DFT results

Within r2SCAN meta-GGA, vanadium substituting for titanium in orthorhombic calcium titanium oxide (Pnma, #62) (1 in 8) is found to have a substitution energy of 2.25 eV. Within HSE06 hybrid DFT, Cu substituting for Zn in Sc2ZnO4 (Fd-3m) (1 in 4) (remark: doubtful: it includes the strain energy of another functional's geometry) is found to have a substitution energy of 2.52 eV. Manganese substituting for magnesium (Mn_Mg) (10-fold site) in Mg-Au-Sn compound Mg4AuSn (R-3m, #166) (1 in 16) was studied in r2SCAN+rVV10, where its substitution energy equals 0.63 eV. Pd substituting for Pt (4-fold site) in Sr2MnPt3Si4 (C222) (1 in 9) was studied in optB86b-vdW (remark: doubtful: it includes the strain energy of another functional's geometry), where its substitution energy equals 0.50 eV. Within DFT (PBEsol), niobium substituting for vanadium (Nb_V) in tetragonal zircon bismuth orthovanadate (I41/amd, #141) (1 in 6) is found to have a substitution energy of -0.18 eV. Within r2SCAN+SOC, tantalum substituting for tungsten (Ta_W) (site 5 of 5) in W5MoN6 (tungsten molybdenum nitride) (P3m1, #156) (1 in 20) (remark: doubtful: it includes the strain energy of another functional's geometry) is found to have a substitution energy of -1.23 eV. Within DFT (PBEsol), bismuth substituting for tungsten (Bi_W) in ZnWN2 (zinc tungsten nitride) (P63mc, #186) (1 in 8) is found to have a substitution energy of 8.34 eV. Within r2SCAN meta-GGA, platinum substituting for tin (Pt_Sn) in stannite Cu2HgSnS4 (1 in 5) is found to have a substitution energy of 1.59 eV.